DFT results

Crystal; Symmetry; Functional; Atomic volume [Å³/atom]
BiMoO₄; No. 30; r2SCAN+U; 13.1
Ca3In4Sn; Cmcm; r2SCAN meta-GGA; 28.2
MgCd₂P₂; No. 164; r2SCAN meta-GGA; 20.6
TiTeSe; No. 12; r2SCAN+rVV10; 24.8
CuAu₂GeTe₄; No. 82; r2SCAN+rVV10; 28.3
Sc₄Ta₂In₃C₃; No. 15; r2SCAN meta-GGA; 17.2
SrGeBi; No. 63; r2SCAN+rVV10; 29.7
RbTlMgF₄; No. 107; r2SCAN meta-GGA; 16.3
K₄Ce₃DyS₈; No. 166; r2SCAN+rVV10; 27.3
SrNpTiO₆; No. 163; r2SCAN meta-GGA; 14.8
Na₂CaMgBi₂; No. 26; r2SCAN+rVV10; 29.0
NiRhCu; No. 11; r2SCAN meta-GGA; 12.1